DFT results

crystal; case; functional; remark; smallest separation between an Hf atom of the molecule and an H atom of an inhibitor [Å]; vertical position of the precursor's Hf atom relative to the topmost non-hydrogen atom of the unperturbed layer, positive above [Å]; net Bader charge of the adsorbed molecule [e]
Ru (0001), bare; "(cyclopentadienyl)tris(dimethylamido)hafnium adsorbed on a full inhibitor layer of butanethiol (bound by BuSH → C4H9S* + ½ H2; 5.7 per nm²), 1.57 nm² of surface per supercell"; r²SCAN+rVV10; -; 3.12; 3.5; 0.02
bare Mo(110); "tetrakis(dimethylamido)hafnium adsorbed on a full inhibitor layer of ethanol (bound by EtOH → C2H5O* + ½ H2; 5.9 per nm²), 1.54 nm² cell"; r²SCAN+rVV10; -; 3.30; 3.4; 0.01
bare W(110); "HfCl4 adsorbed on a full inhibitor layer of tris(dimethylamino)(methyl)silane (bound by SiMe(NMe2)3 → SiC5H15N2* + C2H6N*; 1.3 per nm²), 1.48 nm² cell"; r²SCAN+rVV10; -; 3.02; 2.6; -0.06
amorphous Si3N4 with 4.3 NH2 and 4.3 NH per nm²; "tetrakis(dimethylamido)hafnium adsorbed on a full inhibitor layer of butanoic acid (bound by nPrCOOH + NH2* → C4H7O2* + NH3; 4.3 per nm²), 1.16 nm² cell"; r²SCAN+rVV10; "one patch of a glass that a learned potential made; the slab has a lower form"; 3.34; 2.2; 0.02
Cu (111), bare; "HfCl4 adsorbed on a full inhibitor layer of benzotriazole (bound by benzotriazole → C6H4N3* + ½ H2; 4.7 per nm²), 1.48 nm² of surface per supercell"; r²SCAN+rVV10; -; 3.40; 3.3; 0.01
amorphous HfO2 with 6.7 OH per nm²; "tetrakis(tert-butoxo)hafnium adsorbed on a full inhibitor layer of trimethoxy(propyl)silane (bound by Si(nPr)(OMe)3 + H* → SiC5H13O2* + CH4O; 2.5 per nm²), 1.19 nm² cell"; r²SCAN+rVV10; "crowded by its periodic images; one patch of a glass that a learned potential made"; 3.27; 2.9; 0.00
hydroxylated monoclinic ZrO2 (-111) surface with a bridging OH density of 4.5 nm⁻²; "HfCl4 adsorbed on a full inhibitor layer of bis(dimethylamino)dimethylsilane (bound by SiMe2(NMe2)2 + H* → SiC4H12N* + C2H7N; 2.3 per nm²), 1.33 nm² of surface per supercell"; r²SCAN+rVV10; the reference layer relaxed to a lower form; 3.43; 2.9; 0.00